Computed values

[RPBE ΔSCF on r²SCAN+rVV10 geometries] bare Ru(0001), Cl atom (bonded to Zr, and to Ru of the surface; one of 2 alike) of intact adsorbed ZrCl4, coverage 0.99 per nm² (remark: its lab check passed, but had no case like this): Cl 2p3/2 binding energy (referenced to the Fermi level, calibrated to one measured line) = 198.64 eV
[HSE06 ΔSCF on r²SCAN+rVV10 geometries] α-Al2O3 (0001) (hydroxylated, bridging OH: 15.3 nm⁻²), Cl atom (bonded to Al; accepting 2 H bonds from O) of intact adsorbed AlCl, adsorbed at an areal density of 0.73/nm² (remark: its lab check passed, but had no case like this; partly dissociated, with a bond stretched by over 18%): BE(Cl 2p3/2) relative to E_vac of the surface prior to adsorption (single-line experimental calibration) = 201.49 eV